First-principles data

the aqueous reaction HOCl + H16OSi10 (SMILES O[SiH]1[SiH]2[SiH2][SiH]3[SiH2][SiH]([SiH2]2)[SiH2][SiH]1[SiH2]3) → HCl + H16O2Si10 (SMILES O[SiH]1O[SiH]2[SiH2][SiH]3[SiH2][SiH]([SiH2]2)[SiH2][SiH]1[SiH2]3) (un-ionized molecules at 1 M in pure water, without explicit solvation) was studied in ωB97M-V/C-PCM//B3LYP-D4 (remark: checked against only a few measurements), where its free-energy change ΔG from reactants to products at 25 °C equals -419.4 kJ mol⁻¹. Within LC-ωPBE-D3(BJ)/SMD//B3LYP-D4, the aqueous-phase reaction between NH2OH and GeH3(GeH3) forming GeH3(ONH2) and GeH4 (un-ionized molecules at 1 M in pure water, without explicit solvation) (remark: checked against only a few measurements) is found to have a free-energy change ΔG from reactants to products at 25 °C of 16.3 kJ mol⁻¹. Within ωB97M-V/SMD//B3LYP-D4, the aqueous-phase reaction between CH3C(O)OOH and SiH(CH3)3 forming CH3COOH and Si(OH)(CH3)3 (un-ionized molecules at 1 M in pure water, without explicit solvation) (remark: checked against only a few measurements) is found to have a free-energy change ΔG from reactants to products at 25 °C of -439.3 kJ mol⁻¹ and a reaction electronic energy of -446.5 kJ mol⁻¹. Within ωB97M-V/C-PCM//B3LYP-D4, the reaction CH3C(O)OOH + SiF3(Ge(SiH3)3) → CH3COOH + SiF3(OGe(SiH3)3) in aqueous solution (un-ionized molecules at 1 M in pure water, without explicit solvation) (remark: checked against only a few measurements) is found to have a free-energy change ΔG from reactants to products at 25 °C of -443.4 kJ mol⁻¹. the aqueous reaction HOCl + SiH3(GeH3) → HCl + SiH3(OGeH3) (undissociated molecules at 1 mol/L in pure water, no explicit solvent) was studied in PBE0-D3(BJ)/SMD//B3LYP-D4 (remark: checked against only a few measurements), where its free-energy change ΔG from reactants to products at 25 °C equals -322.3 kJ mol⁻¹. the aqueous-phase reaction between SiF3(CH2SiH3) and NH2OH forming SiH3(CH3) and SiF3(ONH2) (un-ionized molecules at 1 M in pure water, without explicit solvation) was studied in r2SCAN-D4/SMD//B3LYP-D4 (remark: checked against only a few measurements), where its free-energy change ΔG from reactants to products at 25 °C equals -69.3 kJ mol⁻¹. the aqueous-phase reaction between S(O)2(OH)(OOH) and SiH(GeH3)3 forming H2SO4 and SiH(GeH3)2(OGeH3) (un-ionized molecules at 1 M in pure water, without explicit solvation) was studied in LC-ωPBE-D3(BJ)/SMD//B3LYP-D4 (remark: checked against only a few measurements), where its free-energy change ΔG from reactants to products at 25 °C equals -427.5 kJ mol⁻¹. the aqueous reaction HF + H16GeO2Si9 (SMILES O[Si]1(O)[SiH]2[SiH2][SiH]3[SiH2][SiH]([SiH2]2)[SiH2][GeH]1[SiH2]3) → H17FGeO2Si9 (SMILES O[Si](O)(F)[SiH]1[SiH2][SiH]2[SiH2][GeH2][SiH2][SiH]([SiH2]2)[SiH2]1) (un-ionized molecules at 1 M in pure water, without explicit solvation) was studied in ωB97M-V/C-PCM//B3LYP-D4 (remark: checked against only a few measurements), where its free-energy change ΔG from reactants to products at 25 °C equals -93.2 kJ mol⁻¹.